amorphous HfO₂ with 6.7 OH/nm², reaction O-H* + HfCp(OMe)3 → O-Hf(C5H5)(OMe)2* + MeOH (HfCp(OMe)3 = (cyclopentadienyl)trimethoxohafnium) at a full inhibitor layer of (dimethylamino)trimethylsilane (bound by SiMe3(NMe2) + H* → SiC3H9* + C2H7N; 2.5 per nm²), less one molecule per cell,, 1.19 nm² cell, gas at 10 Pa | transition-state theory on optB88-vdW//r²SCAN+rVV10 (remark: not checked against measurements; one patch of a glass that a learned potential made; with estimated vibrations) | Arrhenius activation energy of the reaction from the adsorbed state (250 °C) 0.85 eV | log10 of the rate constant of the reaction from the adsorbed state in s⁻¹ (250 °C) 4.9 | log10 of the reaction probability per collision (250 °C) -4.0
clean copper (111) surface, reaction Ru(tmm)(CO)3 → Ru(CO)3* + tmm* (Ru(tmm)(CO)3 = tricarbonyl(trimethylenemethane)ruthenium) at a full inhibitor layer of 1,3-diisopropylimidazol-2-ylidene (bound by IiPr → IiPr*; 1.3 per nm²), 1.48 nm² cell, gas at 10 Pa | transition-state theory on rev-vdW-DF2//r²SCAN+rVV10 (remark: not checked against measurements; from a constrained structure, not a true saddle; the top may be a constrained point on the way into the layer; with estimated vibrations) | Arrhenius activation energy of the reaction from the adsorbed state (250 °C) 1.53 eV | log10 of the rate constant of the reaction from the adsorbed state in s⁻¹ (250 °C) -2.7 | log10 of the reverse rate constant in s⁻¹ (250 °C) 0.1 | log10 of the reaction probability per collision (250 °C) -17.8
α-cristobalite SiO2(101) with 4.9 Cl per nm², reaction Cl* + MoOCl4 → MoOCl5* (bound by one of its O in the place of that Cl), 1.63 nm² cell, gas at 10 Pa | transition-state theory on ωB97M-V//r²SCAN+rVV10 (remark: r2SCAN+rVV10 missed its lab check on sticking probabilities; with estimated vibrations) | Arrhenius activation energy of the reaction from the adsorbed state (250 °C) 1.68 eV | log10 of the rate constant of the reaction from the adsorbed state in s⁻¹ (250 °C) -4.8 | log10 of the reverse rate constant in s⁻¹ (250 °C) 3.8 | log10 of the forward rate per site in s⁻¹, ignoring the reverse reaction (250 °C) -13.2
clean tungsten (110) surface, reaction [C6H6N]* + Ta(NMe2)5 → NMe2* + [C6H6N]Ta(NMe2)4* (Ta(NMe2)5 = pentakis(dimethylamido)tantalum) at a full inhibitor layer of aniline (bound by aniline → C6H6N* + ½ H2; 2.7 per nm²), less one molecule per cell,, 1.48 nm² cell, gas at 10 Pa | transition-state theory on optB88-vdW//r²SCAN+rVV10 (remark: not checked against measurements; from a constrained structure, not a true saddle; with estimated vibrations) | Arrhenius activation energy of the reaction from the adsorbed state (250 °C) 1.85 eV | log10 of the rate constant of the reaction from the adsorbed state in s⁻¹ (250 °C) -8.2 | log10 of the reverse rate constant in s⁻¹ (250 °C) -3.4 | log10 of the reaction probability per collision (250 °C) -17.0